| Crystal | Symmetry | System | Method | Remark | WF [eV] |
|---|---|---|---|---|---|
| tetragonal IrCr | P4/mmm, No. 123 | (110) surface plane, slab thickness = 5.6 Å | PBEsol+SOC | doubtful | 5.06 |
| AgScAs$_{2}$ | - | slab cut parallel to the (101) plane, film thickness ~11 Å, plane indexed on the ordered lattice, Cd replacing the outermost Ag atoms | HISS | - | 3.16 |
| Hf5MoFe4 | P4/mmm | (110) surface, 8.8 Å film | r2SCAN+rVV10 | - | 4.61 |
| tetragonal NiVLaP$_{2}$ | I$\bar{4}$m2, No. 119 | (100) surface plane, slab thickness = 5.7 Å | DFT-PBEsol | - | 3.84 |
| orthorhombic AlAu$_{2}$ | Pnma, No. 62 | (100) surface plane, slab thickness = 10.2 Å | DFT-PBEsol | - | 4.70 |
| tetragonal ScLaP | I4/mmm, No. 139 | (100) surface plane, slab thickness = 8.3 Å | rev-vdW-DF2 | - | 3.13 |
| tetragonal PtCaBa | P4/nmm, No. 129 | (100) surface plane, slab thickness = 9.4 Å | DFT-PBEsol | - | 2.55 |
| hexagonal ZnRh$_{2}$Y$_{3}$Mg$_{3}$ | P$\bar{6}$2m, No. 189 | (10$\bar{1}$0) surface plane, slab thickness = 19.2 Å | r2SCAN+D3(BJ) | - | 3.11 |
| tetragonal Ni$_{2}$MgP$_{2}$ | I4/mmm, No. 139 | (100) surface plane, slab thickness = 9.6 Å | DFT (LDA) | - | 4.71 |
| tetragonal Fe$_{8}$Mn | I4/mmm, No. 139 | (100) surface plane, slab thickness = 8.4 Å | DFT (r2SCAN) | doubtful | 3.83 |
| tetragonal BiZnSrSb | I4/mmm, No. 139 | (100) surface plane, slab thickness = 11.2 Å | DFT-PBEsol | - | 3.98 |
| monoclinic Pd$_{2}$Ca$_{2}$Ge | C2/c, No. 15 | (100) surface plane, slab thickness = 9.4 Å | rev-vdW-DF2 | - | 2.88 |
| L12 Pt$_{3}$Co | - | (111) surface plane, slab thickness = 6.6 Å | SCAN+rVV10 | - | 5.50 |
| cubic RhMoTaTi | F$\bar{4}$3m, No. 216 | (110) surface plane, slab thickness = 11.1 Å | DFT-PBEsol | - | 4.64 |
| rhombohedral Mo$_{2}$W$_{3}$Ta$_{2}$ | R$\bar{3}$m, No. 166 | (0001) surface plane, slab thickness = 12.9 Å | DFT (LDA) | - | 3.89 |
| rhombohedral Mo$_{4}$Ti | R$\bar{3}$m, No. 166 | (0001) surface plane, slab thickness = 18.1 Å | HLE17 | doubtful: the run may have ended in a false, metastable or unconverged electronic or spin state | 4.34 |
| LiUN2 | I41/amd | (001) surface, 8.3 Å film | DFT-PBEsol | - | 1.94 |
| tetragonal Zn$_{2}$Rh$_{2}$Mg | P4/mbm, No. 127 | (100) surface plane, slab thickness = 13.8 Å | DFT (LDA) | - | 4.62 |
| Sc6In2O | Fm-3m | (111) surface, 5.1 Å film | DFT-PBEsol | - | 3.92 |
| δ′-Ti$_{2}$N | - | (101) surface plane, slab thickness = 11.2 Å | DFT-PBEsol | - | 2.86 |
| Y3Ni2CuAl3 | - | (10-10) film, about 12 Å thick (on the ordered crystal's own axes) | mBEEF | - | 3.06 |
| Sc6As2S | C2/m | (110) surface, 3.5 Å film | DFT-PBEsol | - | 2.99 |
| tetragonal PdLaGe$_{2}$Si | I4mm, No. 107 | (100) surface plane, slab thickness = 4.4 Å | DFT-PBEsol | - | 4.28 |
| monoclinic Y$_{3}$Ge$_{2}$Si$_{2}$ | C2/m, No. 12 | (001) surface plane, slab thickness = 13.4 Å | r2SCAN+SOC | - | 2.94 |